DFT results

Mg5GaSn6 (Cmmm); r2SCAN meta-GGA; unscreened Drude plasma energy: 7.75 eV; lowest principal unscreened plasma frequency: 6.15 eV; ħω of the lowest plasmon: 12.97 eV; quasi-static Q_LSPR (−ε1/ε2) at 633 nm: 0.95; absorptance averaged over the solar spectrum in the opaque limit: 18 %; T_lum (film thickness 10 nm): 15 %
Ru2EuSi2 (I4/mmm, #139); r2SCAN meta-GGA; unscreened Drude plasma energy: 3.16 eV; ħω of the lowest plasmon: 17.45 eV; absorptance averaged over the solar spectrum in the opaque limit: 49 %; T_lum (film thickness 10 nm): 31 %; energy width ΔE of the hyperbolic window: 0.00 eV; mean interband ε″ (800–2500 nm): 28
AgCu2PtSc4 (R-3m, #166); r2SCAN meta-GGA; unscreened Drude plasma energy: 4.38 eV; lowest principal unscreened plasma frequency: 4.29 eV; ħω of the lowest plasmon: 12.58 eV; quasi-static Q_LSPR (−ε1/ε2) at 633 nm: 0.62; absorptance averaged over the solar spectrum in the opaque limit: 40 %; T_lum (film thickness 10 nm): 55 %
InSc5Ge2 (I4/mcm, #140); r2SCAN meta-GGA; unscreened Drude plasma energy: 1.59 eV; lowest principal unscreened plasma frequency: 1.49 eV; ħω of the lowest plasmon: 14.47 eV; quasi-static Q_LSPR (−ε1/ε2) at 633 nm: 0.01; absorptance averaged over the solar spectrum in the opaque limit: 48 %; T_lum (film thickness 10 nm): 37 %
CrBiSe2 (R-3m, #166); r²SCAN+rVV10; unscreened Drude plasma energy: 4.47 eV; lowest principal unscreened plasma frequency: 0.93 eV; ħω of the lowest plasmon: 18.48 eV; absorptance averaged over the solar spectrum in the opaque limit: 50 %; T_lum (film thickness 10 nm): 29 %; energy width ΔE of the hyperbolic window: 0.79 eV
Al3CuIr2ZrHf2 (Amm2, #38); r2SCAN meta-GGA; unscreened Drude plasma energy: 3.52 eV; lowest principal unscreened plasma frequency: 1.26 eV; ħω of the lowest plasmon: 17.25 eV; quasi-static Q_LSPR (−ε1/ε2) at 633 nm: 0.05; absorptance averaged over the solar spectrum in the opaque limit: 41 %; T_lum (film thickness 10 nm): 20 %
CuFe4Hf (F-43m, #216); r2SCAN meta-GGA; unscreened Drude plasma energy: 3.56 eV; ħω of the lowest plasmon: 10.68 eV; quasi-static Q_LSPR (−ε1/ε2) at 633 nm: 0.22; absorptance averaged over the solar spectrum in the opaque limit: 37 %; T_lum (film thickness 10 nm): 21 %; mean interband ε″ (800–2500 nm): 58
AlNbFe2 (P4/mmm, #123); r2SCAN meta-GGA; unscreened Drude plasma energy: 2.86 eV; lowest principal unscreened plasma frequency: 2.72 eV; ħω of the lowest plasmon: 19.56 eV; absorptance averaged over the solar spectrum in the opaque limit: 42 %; T_lum (film thickness 10 nm): 16 %; energy width ΔE of the hyperbolic window: 0.00 eV
SrRh2GeP (I4mm); r2SCAN meta-GGA; unscreened Drude plasma energy: 3.83 eV; lowest principal unscreened plasma frequency: 3.56 eV; ħω of the lowest plasmon: 15.97 eV; absorptance averaged over the solar spectrum in the opaque limit: 50 %; T_lum (film thickness 10 nm): 32 %; energy width ΔE of the hyperbolic window: 0.00 eV
Pd8Ti (I4/mmm, #139); r2SCAN meta-GGA; unscreened Drude plasma energy: 5.02 eV; lowest principal unscreened plasma frequency: 4.83 eV; ħω of the lowest plasmon: 8.43 eV; quasi-static Q_LSPR (−ε1/ε2) at 633 nm: 0.29; absorptance averaged over the solar spectrum in the opaque limit: 31 %; T_lum (film thickness 10 nm): 14 %
IrMg2Si2 (C2/m, #12); r2SCAN meta-GGA; unscreened Drude plasma energy: 4.11 eV; lowest principal unscreened plasma frequency: 3.23 eV; ħω of the lowest plasmon: 17.95 eV; absorptance averaged over the solar spectrum in the opaque limit: 48 %; T_lum (film thickness 10 nm): 29 %; energy width ΔE of the hyperbolic window: 0.00 eV
La4PNTe2 (P2/m, #10); r²SCAN+rVV10; unscreened Drude plasma energy: 2.51 eV; lowest principal unscreened plasma frequency: 1.60 eV; ħω of the lowest plasmon: 14.11 eV; absorptance averaged over the solar spectrum in the opaque limit: 67 %; T_lum (film thickness 10 nm): 61 %; energy width ΔE of the hyperbolic window: 0.03 eV